Formula & Space group & Case & Method & Remark & Surface energy [J/m²] \\
\hline
Ga3N2P (100) & Imm2 & 8.5 Å film & BEEF-vdW & doubtful: it includes the strain energy of another functional's geometry & 1.0 \\
Rh2AgZn3 & Cmmm & (010) surface, 12.7 Å film & r2SCAN & - & 1.8 \\
Ba3GeO (001) & Pnma & 11.2 Å film & MACE-MPA-0 (machine-learned potential) & - & 0.3 \\
ZrMo2SiC4 (11-20) & P3m1 & 6.8 Å film & PET-OMat-S (machine-learned potential) & - & 1.9 \\
WC-type ZrSe (11-20) & - & 15.9 Å film & PET-OMat-S (machine-learned potential) & - & 1.1 \\
MgNiO3 & Pnma & (100) surface, 5.1 Å film & r2SCAN & - & 1.5 \\
RhPd2In6 (11-20) & P-3m1 & 4.5 Å film & r2SCAN & - & 0.9 \\
Ru2CuAl3 & P4/mmm & (101) surface, 11.4 Å film & PBEsol & - & 2.7 \\
YHOS & P21/m & (010) surface, 5.8 Å film & HSE06 & - & 0.8 \\
In2Al3P2As3 & Imm2 & (100) surface, 8.1 Å film & PBEsol & - & 0.7 \\
ScAu8Ga2 & P-1 & (100) surface, 9.9 Å film & MACE-MPA-0 (machine-learned potential) & - & 0.7 \\
Sr3Au4Al2 (010) & C2/m & 9.1 Å film & r2SCAN & - & 0.9 \\